DFT results

r²SCAN predicts that aluminum-site beryllium adjacent to aluminum-site germanium in 2H-aluminum nitride (charge 0) (remark: such values missed their lab check, which had only other elements) has an initial-state chemical shift of the Al 2p binding energy with respect to the defect-free host, averaged over 2 atoms located 2.7 Å from the center of the defect of 0.01 eV, an Al 2p initial-state CLS (binding-energy scale, perfect-crystal reference) of one atom at a distance of 3.8 Å from the defect centre of -0.20 eV, an initial-state chemical shift of the Al 2p binding energy with respect to the defect-free host, averaged over 2 atoms located 4.0 Å from the center of the defect of -0.21 eV and an initial-state chemical shift of the Al 2p binding energy with respect to the defect-free host, averaged over 2 atoms located 4.3 Å from the center of the defect of -0.22 eV.

r²SCAN predicts that Te on As's site next to interstitial H in zinc-blende AlAs [F-43m] (charge 0) (remark: such values missed their lab check, which had only other elements; one k-point can split like atoms by about 0.3 eV) has an Al 2p initial-state CLS (binding-energy scale, perfect-crystal reference) of one atom at a distance of 0.7 Å from the defect centre of -0.38 eV, an initial-state chemical shift of the Al 2p binding energy with respect to the defect-free host, averaged over 3 atoms located 3.9 Å from the center of the defect of -0.09 eV and an initial-state chemical shift of the Al 2p binding energy with respect to the defect-free host, averaged over 3 atoms located 4.2 Å from the center of the defect of 0.23 eV.